formula & space group & system & functional & remark & density of electronic states g(E) within roughly 0.4 eV on either side of the Fermi level [states/eV per atom] & spin polarisation in the vicinity of the Fermi level [%] & net spin magnetic moment per cell [Bohr magnetons] & largest on-site spin moment [Bohr magnetons] \\
\hline
V-Mn-Al compound VMnAl$_{2}$ & No. 123 & cobalt atom occupying a manganese lattice site ($\mathrm{Co_{Mn}}$), 1 of 8 replaced & r²SCAN & doubtful & 0.528 & -16.16 & 20.22 & 2.836 \\